DFT results

Task: estimate the rev-vdW-DF2 result for a parallel bilayer of WSi₂N₄ midway between AbBcBbA BcCaCcB and AbBcBbA CaAbAaC stacking (in-plane lattice strained +2% along both axes, site letters run upward, cations lowercase and anions uppercase) (remark: not checked against measurements).
Answer: energy relative to AbBcBbA BcCaCcB stacking 13.69 meV per unit cell and interlayer spacing between the facing atomic planes 3.083 Å